Simulation summary

HSE06 predicts that KSmMo<sub>2</sub>O<sub>8</sub> (I-4) (remark: 4f levels left out) has a calculated band gap E<sub>g</sub> of 4.8 eV.

r2SCAN predicts that Ba<sub>3</sub>Pd<sub>2</sub>Tl (P-3m1) has a calculated band gap E<sub>g</sub> of 0.0 eV.

HSE06 predicts that Ba<sub>2</sub>Mg<sub>4</sub>Bi<sub>3</sub>Sb (P3m1) has a calculated band gap E<sub>g</sub> of 1.2 eV.

HSE06 predicts that ordered Mg<sub>0.25</sub>Zn<sub>1.75</sub>CO<sub>4</sub> (Pm) has a calculated band gap E<sub>g</sub> of 5.2 eV.